Task: estimate the binary-encounter-Bethe (BEB) theory on Hartree-Fock orbitals with an ωB97M-V threshold result for gaseous BeH2 (name: beryllium dihydride) (remark: not checked against measurements).
Answer: peak total electron-impact ionization cross section 3.01 Å² and electron energy at the peak of the ionization cross section 56 eV

Q: What does rev-vdW-DF2 on r2SCAN+rVV10 geometries give for the reaction Si-Si + H2O → Si-OH + H-Si of one molecule with one Si-Si bond in hydrogenated amorphous Si network (H$_{12}$Si$_{108}$) in which 10% of the atoms are H (for the bond with the lowest-lying transition state identified) (remark: barely checked against measurements; a learned potential made the glass; probably about 0.2 eV too low, to judge by coupled cluster on molecules)?
A: The activation barrier (from the molecule's lowest state beside the bond) is 1.19 eV.

Q: What does RPBE give for Rh self-diffusion along the coincidence interface of Rh(111) with N-terminated WC-type TaN(0001) (16:13 coincidence cell, rotation angle 13.9°, TaN strained by 1.5% and 1.5%) (remark: the same calculation in r2SCAN missed its lab check; an idealized interface)?
A: The activation energy including any defect formation (along [-101]) is 1.50 eV and the activation energy including any defect formation (along [1-21]) is 1.50 eV.

Task: estimate the hybrid DFT (HSE06) result for an O vacancy near the interface of Si4O5N2 on Si(001) (0.6 Å into the amorphous Si4O5N2 from interface 1, at a site bonded to 2 Si) (remark: one site in one model; one charge is only metastable; this method missed its lab check).
Answer: mass-weighted displacement ΔQ between the charge states (+2/0) 9.7 amu^½ Å

Q: What does ωB97M-V/SMD//B3LYP-D4 with no outer waters give for aqueous [Cu(C2H5O7P2)(H2O)4]⁻ (distorted square pyramidal, doublet, ligand bound by 1 phosphoryl O, protonated at alcohol O and phosphoryl O; ligand, in any protonation state: 1-hydroxyethane-1,1-diphosphonate)?
A: The intrinsic atomic orbital charge on Cu is 1.44 e, the intrinsic atomic orbital charge on the 1-hydroxyethane-1,1-diphosphonate ligand is -2.47 e, the mean intrinsic atomic orbital charge per water ligand is 0.01 e, the intrinsic atomic orbital charge on the most positive H is 0.439 e and the spin population on Cu is 0.77.

Q: What does r2SCAN with semicore states give for a Zn atom (bonded to 4 O at 1.89 to 2.39 Å) in amorphous In-Ga-Zn-O (In:Ga:Zn = 3:1:2) (quenched sample no. 3, free of defects) (remark: such values missed their lab check; a learned potential made the glass)?
A: The quadrupole coupling C_Q of ⁶⁷Zn is 42.4 MHz.

Task: estimate the DFT (PBEsol) result for perovskite SrTiO$_{3}$ with 3 Sr replaced by Ba in a supercell of 4 formula units (lowest arrangement found, (001) film at +1% biaxial strain, space group Pmm2, pseudocubic axes a ≤ b, single domain at 0 K and fixed strain) (remark: the same calculation in r2SCAN+rVV10 missed its lab check; for one orientation of the dopants; the cell is polar, so this may be a frozen ferroelectric's response; omits the quantum motion that keeps real SrTiO3 non-polar).
Answer: mean static permittivity 168, static permittivity normal to the film 410, static permittivity along a 46.7, static permittivity along b 46.7 and static permittivity along c 410

Q: What does ωB97X-D3(BJ) give for the vapor-phase conversion of SnCl$_{4}$ to Sn(N(CH$_{3}$)$_{2}$)Cl$_{3}$ by ligand exchange with SiH$_{3}$N(CH$_{3}$)$_{2}$ (byproduct SiH$_{3}$Cl)?
A: The reaction entropy at 298 K and 1 bar is 2.5 J/(mol K) and the zero-point contribution to the reaction enthalpy is -0.7 kJ/mol.

Q: What does transition-state theory on r2SCAN+rVV10 give for (cyclopentadienyl)tris(dimethylamido)hafnium adsorbed on a full inhibitor layer of methanesulfonic acid (bound by MeSO3H → CH3SO3* + ½ H2; 5.7 per nm²), less one molecule per cell, on pristine Ru(0001) (1.57 nm² periodic slab model) (remark: not checked against measurements; with estimated vibrations)?
A: The log10 of the rate constant of molecular desorption in s⁻¹ (150 °C) is 11.9.

Task: estimate the DFT (PBEsol) result for the band of the antisymmetric deformation of CH3 bonded to Si (2 modes per cell) at the reacting site after the step SiH3CH3(g) → SiH2CH3* + H* (at the two atoms of one dimer (bare Si and bare Si)) on (2×1) reconstruction of clean Si(001) (slab model with a cell area of 2.4 nm²) (remark: not checked against measurements; the product may have lower forms).
Answer: infrared intensity (per cell, field normal to the surface) 3.9 km/mol

Task: estimate the one-shot HSE06 on r2SCAN+rVV10 orbitals and geometries result for a free-standing (010) film of 2 cation layers cut from polar orthorhombic (Pca21) Hf0.5Zr0.5O2 (polar axis c, Hf and Zr in alternate planes, with 2 × (O replaced by 2 F) on each face per 27 Å² cell) (remark: not checked against measurements; it may have no barrier to the lower form; only metastable).
Answer: surface energy (mean of both faces, relative to the crystal and free HF and H2O at 0 K) -0.89 J/m² and energy relative to the bulk monoclinic (P21/c) phase and free HF and H2O at 0 K -668.5 meV per cation

Task: estimate the HSE06+rVV10 on r2SCAN+rVV10 geometries result for a lone lithium (Li) atom on free-standing pristine monolayer h-BN, lattice stretched 6% in both in-plane directions (remark: the same calculation in r2SCAN+rVV10 missed its lab check).
Answer: binding energy (at its deepest site, against the free atom, positive if bound) 0.16 eV and energy relative to the free atom (at the transition state for passing through) 3.80 eV

Task: estimate the r2SCAN ΔSCF on r2SCAN+rVV10 geometries result for a Cl atom (in Cl5Si2; bonded to Si, and to Hf of the surface; one of 2 alike) of the adsorbed product of the step O-H* + Si2Cl6 → O-Si(SiCl3)Cl2* + HCl (SiCl3 = trichlorosilyl) on ($\bar{1}$11)-oriented monoclinic HfO$_{2}$ after surface hydroxylation (2.3 × 10¹⁴ terminal and 2.3 × 10¹⁴ bridging OH groups/cm²) (surface coverage 0.76 nm⁻²) (remark: its lab check passed, but had no case like this; the product may have lower forms).
Answer: core-level Cl 2p3/2 binding energy (from the vacuum level of the adsorbate-free surface, calibrated to one measured line) 204.04 eV

Task: estimate the hybrid DFT (HSE06) result for wurtzite AlN with Mg on 4.17% of the cation sites and Ge on 4.17% of the cation sites (stress-free, one quasi-random Al44Mg2Ge2N48 cell) (remark: not checked against measurements).
Answer: lattice constant a 3.115 Å and lattice constant c 4.986 Å

Task: estimate the DFT (LDA) result for the perovskite modification of YAlO$_{3}$ (fully relaxed Pnma, axes a$_{pc}$ ≤ b$_{pc}$ ≤ c$_{pc}$, single-domain response at 0 K and constant strain).
Answer: lowest principal static permittivity 15.5, middle principal static permittivity 15.8 and highest principal static permittivity 17.0

Q: What does ωB97M-V//ωB97X-D3(BJ) give for the gas-phase DEA reaction Zr(SiCl$_{3}$)Cl$_{3}$ + e⁻ → Zr(SiCl$_{3}$)Cl$_{2}$ + Cl⁻ (remark: not checked against measurements)?
A: The thermochemical threshold energy at 0 K is 0.89 eV.